First-principles data

Formula	Space group	Theory	Formation energy [eV per atom]	experiment
zircosulfate (Zr(SO4)2·4H2O)	-	r²SCAN+rVV10	-1.59	formation enthalpy = -825.6 kcal/mol for Zr(SO4)2(H2O)4, or -1.557 eV/atom (single crystal, 298.15 K)
Hf3Au5	P4/mmm, tetragonal	DFT-r2SCAN	-0.56	-
Mg(VO)4(PO4)4	P1	r²SCAN+U	-2.48	-
RbKHgO2	I4mm, tetragonal	DFT-r2SCAN	-1.17	-
BiPtS	P213, cubic	DFT-r2SCAN	-0.36	-
BiCuPdS3	P212121, orthorhombic	DFT-r2SCAN	-0.44	-
Ra5IrBr5	C2/m, monoclinic	r²SCAN+rVV10	-1.65	-
Sr3La2YTe6	C2/m, monoclinic	r²SCAN+rVV10	-1.85	-
Li4MoBr6F	F-43m	r²SCAN+U+rVV10	-1.62	-
CeNi2Al5	Immm, orthorhombic	DFT-r2SCAN	-0.62	-
Ca2TiNi3As4	P-4m2, tetragonal	DFT-r2SCAN	-0.81	-
Tl2VF4	I4/mmm, tetragonal	r²SCAN+U	-2.40	-
HfCuSi	Pnma, orthorhombic	DFT-r2SCAN	-0.64	-
K3Sr2RuO6	C2/m	DFT-r2SCAN	-2.00	-
La3N2Cl3	Cmcm	r²SCAN+rVV10	-2.32	-
Rb2FeO4	Pnma	r²SCAN+U	-1.40	-
Ac5Ru2O12	C2/m, monoclinic	DFT-r2SCAN	-2.87	-
In3CrF6	P4/mnc	r²SCAN+U	-2.27	-
CaAg2F12	P-4m2, tetragonal	r²SCAN+rVV10	-1.48	-
Sb2AsP	Pm, monoclinic	r²SCAN+rVV10	0.04	-
YbCoGeH	P4/nmm	DFT-r2SCAN	-0.59	-
Mg10Ir19B16	I-43m, cubic	DFT-r2SCAN	-0.52	-
Ba2ZnTcO6	Fm-3m, cubic	DFT-r2SCAN	-2.30	-
Na3Zn2AuO6	C2/m	DFT-r2SCAN	-1.29	-